At the AM05+U level, Gd3OSc in Pm-3m (at 4.5 GPa) (remark: not the ground state) shows a calculated electronic band gap of 0.0 eV.
At the TPSS level, Al5Ni in P4/mmm shows a calculated electronic band gap of 0.0 eV.
At the PET-MAD-S 1.6 (machine-learned potential) level, WMoCSi in Pmm2 shows a lowest zone-center optical phonon frequency (negative if imaginary) of 121.3 1/cm.
According to PBEsol, AuTa in P4/mmm (m/n superlattice, m = 3, n = 3) has a density of states within about 0.4 eV of the Fermi energy of 0.572 states/eV per atom, a ħω_p (directional average) of 3.915 eV, a basal-plane Drude plasma energy ħω_p of 4.146 eV, a Drude plasma energy ħω_p along the c axis of 3.407 eV, an orientationally averaged ρλ figure of merit of 16.26 10⁻¹⁶ Ω m² and a resistivity–mean free path product in the basal plane of 14.24 10⁻¹⁶ Ω m².